| formula | symmetry | case | theory | remark | ¹¹B isotropic HFCC [MHz] | dipolar hyperfine coupling T of ¹¹B (A∥ = a<sub>iso</sub> + 2T) [MHz] | ¹¹B quadrupolar coupling constant C<sub>Q</sub> [MHz] | Voronoi spin population of the atom [electrons] |
|---|---|---|---|---|---|---|---|---|
| h-BN | P63/mmc | B on N's site, at the measured lattice, charge +1, spin 1/2, about C1 symmetry, nucleus: B with 3 B at 1.69 to 1.83 Å and 1 N at 1.77 Å, part of the defect and with the most spin | DD-PBE0 on HSE06 geometries | the state is in doubt | 12.8 | 33.5 | -3.51 | 0.385 |